Computed values

Within strained cells' stresses (r²SCAN+rVV10), trigonal Y2ScN3 in P-3m1, no. 164 is found to have a P-wave modulus M as provided to AMSET of 366 GPa.

Within strained cells' stresses (r²SCAN+rVV10), tetragonal SrCu2GeS4 in I-42m, no. 121 is found to have a P-wave modulus M as provided to AMSET of 93 GPa.

Within strained cells' stresses (r²SCAN+rVV10), orthorhombic BiInTe in Pnma, no. 62 (temperature: 300, bands: hse06, carriers: holes, doping: 19) is found to have a P-wave modulus M as provided to AMSET of 45 GPa.

chalcopyrite BeSnAs2 was studied in strained cells' stresses (r²SCAN), where its P-wave modulus M as provided to AMSET equals 130 GPa.

Within strained cells' stresses (r²SCAN+U), orthorhombic Sc2TiO5 in Cmcm, no. 63 (temperature: 900, bands: hse06, carriers: holes, doping: 19) is found to have a P-wave modulus M as provided to AMSET of 269 GPa.

Within strained cells' stresses (r²SCAN), LiVO3 in R-3 (temperature: 900, bands: hse06, carriers: electrons, doping: 19) is found to have a P-wave modulus M as provided to AMSET of 175 GPa.

Within strained cells' stresses (r²SCAN), CuIn5Se4S4 in C2 (temperature: 600, bands: hse06, carriers: electrons, doping: 19) is found to have a P-wave modulus M as provided to AMSET of 58 GPa.

Within strained cells' stresses (r²SCAN), monoclinic CdBe2Se3 in Cc, no. 9 is found to have a P-wave modulus M as provided to AMSET of 115 GPa.

Within strained cells' stresses (r²SCAN), tetragonal potassium uranate (K2UO4) in I4/mmm, no. 139 is found to have a P-wave modulus M as provided to AMSET of 108 GPa.

orthorhombic CuPdSbS3 in P212121, no. 19 was studied in strained cells' stresses (r²SCAN+rVV10), where its P-wave modulus M as provided to AMSET equals 94 GPa.

tetragonal K5AuI4 in I4/mmm, no. 139 was studied in strained cells' stresses (r²SCAN+rVV10), where its P-wave modulus M as provided to AMSET equals 23 GPa.

Within strained cells' stresses (r²SCAN+rVV10), orthorhombic ordered ZnSe0.25S0.75 in Pmm2, no. 25 (temperature: 600, bands: hse06, carriers: holes, doping: 19) is found to have a P-wave modulus M as provided to AMSET of 123 GPa.

Within strained cells' stresses (r²SCAN+rVV10), tetragonal CuGa2AsTe2 in I-4m2, no. 119 is found to have a P-wave modulus M as provided to AMSET of 115 GPa.

Within strained cells' stresses (r²SCAN+rVV10), B4 magnesium selenide is found to have a P-wave modulus M as provided to AMSET of 74 GPa.

Within strained cells' stresses (r²SCAN+rVV10), cubic ordered Mg0.75Hg0.25Te in P-43m, no. 215 is found to have a P-wave modulus M as provided to AMSET of 57 GPa.

wurtz-stannite Cu2MgSiSe4 was studied in strained cells' stresses (r²SCAN), where its P-wave modulus M as provided to AMSET equals 99 GPa.

Within strained cells' stresses (r²SCAN+rVV10), beta-NaFeO2-type lithium thiogallate is found to have a P-wave modulus M as provided to AMSET of 81 GPa.

Ag2InAlO4 in P-3m1 was studied in strained cells' stresses (r²SCAN), where its P-wave modulus M as provided to AMSET equals 196 GPa.

Within strained cells' stresses (r²SCAN+rVV10), NaTlTe in P4/nmm is found to have a P-wave modulus M as provided to AMSET of 34 GPa.

AgAl5Te8 in P-42m was studied in strained cells' stresses (r²SCAN+rVV10), where its P-wave modulus M as provided to AMSET equals 59 GPa.

monoclinic SiTeS in P21/c, no. 14 was studied in strained cells' stresses (r²SCAN), where its P-wave modulus M as provided to AMSET equals 15 GPa.

tetragonal NaLaSe4 in P4/nbm, no. 125 was studied in strained cells' stresses (r²SCAN+rVV10), where its P-wave modulus M as provided to AMSET equals 69 GPa.

NaPH2 in C2/c was studied in strained cells' stresses (r²SCAN+rVV10), where its P-wave modulus M as provided to AMSET equals 30 GPa.

tetragonal Ag2BeSiTe4 in I-4, no. 82 was studied in strained cells' stresses (r²SCAN), where its P-wave modulus M as provided to AMSET equals 77 GPa.